[HISS] α-quartz SiO2 [#154], C(O)–Cu(i) center, net spin 1 μB at charge 0 and 0 μB at charge -1, in a metastable form at charge 0: mass-weighted atomic displacement between the relaxed 0 and -1 charge states = 8.80 amu^½ Å, largest atomic displacement between the 0 and -1 charge states = 0.88 Å
[HSE06] wurtzite ZnO [#186], point defect As(O), net spin 1 μB at charge 0 and 0 μB at charge -1: mass-weighted atomic displacement between the relaxed 0 and -1 charge states = 2.59 amu^½ Å, largest atomic displacement between the 0 and -1 charge states = 0.13 Å
[HISS] monoclinic Ga2O3, C(O)–V(O) center, on the O site with 3 Ga neighbours at a mean 1.91 Å and the O site with 4 Ga neighbours at a mean 2.01 Å, net spin 1 μB at charge +1 and 0 μB at charge 0, in a metastable form at charge 0 (remark: one charge is never the lowest (negative U)): mass-weighted atomic displacement between the relaxed +1 and 0 charge states = 3.24 amu^½ Å, largest atomic displacement between the +1 and 0 charge states = 0.37 Å
[HSE06] monoclinic ZrO2, point defect C(O), on the O site with 3 Zr neighbours at a mean 2.09 Å, net spin 0 μB at charge +6 and 1 μB at charge +5 (remark: it has rearranged away from the named sites; one charge is never the lowest (negative U); an unsure charge correction): mass-weighted atomic displacement between the relaxed +6 and +5 charge states = 2.56 amu^½ Å, largest atomic displacement between the +6 and +5 charge states = 0.25 Å
[r²SCAN] wurtzite GaN, Mg(Ga)–V(Ga) center, net spin 0 μB at charge 0 and 1 μB at charge -1, in a metastable form at charge -1 (remark: the spin is unsure): mass-weighted atomic displacement between the relaxed 0 and -1 charge states = 2.25 amu^½ Å, largest atomic displacement between the 0 and -1 charge states = 0.19 Å
[r²SCAN] diamond cubic Si [Fd-3m], Al on Si's site next to interstitial O, net spin 1 μB at charge 0 and 0 μB at charge -1 (remark: one charge is never the lowest (negative U)): mass-weighted atomic displacement between the relaxed 0 and -1 charge states = 0.95 amu^½ Å, largest atomic displacement between the 0 and -1 charge states = 0.07 Å
[HSE06] 2H-AlN, V(Al)–V(N) center, net spin 0 μB at charge 0 and 1 μB at charge -1: mass-weighted atomic displacement between the relaxed 0 and -1 charge states = 3.20 amu^½ Å, largest atomic displacement between the 0 and -1 charge states = 0.43 Å
[HSE06] BN [#216], point defect Co(B), net spin 1 μB at charge +1 and 2 μB at charge 0: mass-weighted atomic displacement between the relaxed +1 and 0 charge states = 0.76 amu^½ Å, largest atomic displacement between the +1 and 0 charge states = 0.09 Å
[r²SCAN] 3C-SiC, point defect Be(Si), net spin 1 μB at charge -1 and 0 μB at charge -2: mass-weighted atomic displacement between the relaxed -1 and -2 charge states = 1.06 amu^½ Å, largest atomic displacement between the -1 and -2 charge states = 0.23 Å
[HISS] cubic Y2O3 [#206], point defect Ni(Y), on the Y site with 6 O neighbours at a mean 2.28 Å, net spin 0 μB at charge +1 and 1 μB at charge 0: mass-weighted atomic displacement between the relaxed +1 and 0 charge states = 2.99 amu^½ Å, largest atomic displacement between the +1 and 0 charge states = 0.40 Å
[r²SCAN] alpha-Al2O3 [R-3c], As on Al's site, net spin 0 μB at charge +2 and 1 μB at charge +1 (remark: one charge is never the lowest (negative U)): mass-weighted atomic displacement between the relaxed +2 and +1 charge states = 1.68 amu^½ Å, largest atomic displacement between the +2 and +1 charge states = 0.17 Å
[r²SCAN] β-Si3N4, B(Si)–V(N) center, on the N site with 3 Si neighbours at a mean 1.73 Å, net spin 0 μB at charge 0 and 1 μB at charge -1 (remark: one charge is never the lowest (negative U)): mass-weighted atomic displacement between the relaxed 0 and -1 charge states = 1.71 amu^½ Å, largest atomic displacement between the 0 and -1 charge states = 0.21 Å